HSE06 on r2SCAN geometries predicts that an O atom (bonded to 2 In, 1 Ga and 1 Zn; 2.63 Å from the defect) at an O vacancy holding two H (charge +2; as one H on metal and a hydroxyl; the missing O was bonded to 2 In, 1 Ga and 1 Zn; nearest metals Ga at 1.7 Å, Zn at 2.2 Å, In at 2.3 Å, In at 2.3 Å and In at 3.7 Å) in amorphous InGaZnO4 (cooled at 270 K/ps) (remark: such values missed their lab check; a learned potential made the glass) has a ¹⁷O quadrupolar coupling constant C_Q of 0.86 MHz.